Calculated properties

r2SCAN run on V3Co2PN (space group Fd-3m) finished: volume = 10.5 Å³ per atom
r2SCAN+rVV10 run on RuTeSe (space group P213) finished: formation energy = -0.47 eV per atom
r2SCAN run on Fe2TaSi (space group Fm-3m) finished: magnetic moment = 0.00 μB per atom
DD-r2SCANH run on LiMg2AlO4 (space group Cmmm) finished: excess of the least direct gap over the band gap by DD-r2SCANH = 0.00 eV
r2SCAN+rVV10 run on Bi2HfO4S (space group P21/c) finished: density = 9.47 g/cm³, energy above competing phases = 29 meV/atom, cohesive energy = 5.40 eV/atom
r2SCAN+rVV10 run on Ga2SbSe2 (space group R-3m) finished: bulk modulus = 27 GPa
r2SCAN run on PrFeN2 (space group Cmcm) finished: shear modulus = 83 GPa, Young's modulus = 212 GPa
r2SCAN run on tau-manganese aluminum (space group P4/mmm) finished: largest atomic moment = 3.16 μB, magnetisation = 0.00 T, size of the spin polarisation at Fermi level = 0.00 %, lead of parallel spins over the best other order = -48 meV per magnetic atom; vs measured: MnAl (L1_0, P4/mmm): saturation magnetisation = 0.704 T; MnAl (τ, P4/mmm): ordered moment = 1.94 μB (for Mn)
HSE06 run on AuInO2 (space group R-3m) finished: calculated band gap = 1.04 eV
Meep, on r2SCAN+rVV10 run on Ir4GaGe3 (space group R3) finished: contrast of the mask's dense lines = 96.6 %, mask's difference in best focus between two pitches = 5.2 nm
r2SCAN run on In2MoS2 (space group P63/mmc) finished: root-mean-square Fermi velocity = 11.91 10⁵ m/s, plasma frequency along a = 7.83 eV, plasma frequency along b = 7.83 eV, plasma frequency along c = 2.35 eV, mean plasma frequency within the layers in r2SCAN = 7.83 eV
HSE06 run on AgAlSi2As4 (space group I-42m) finished: highest vibration at Γ, without the longitudinal shift, in HSE06 = 432 cm⁻¹, strength of the strongest infrared line in HSE06 = 876 km/mol per formula unit, strength per volume of all the infrared lines in HSE06 = 11.54 km/mol per Å³, share of the strongest infrared line in the strength of all, in HSE06 = 43 %, frequency of the strongest infrared line in HSE06 = 369 cm⁻¹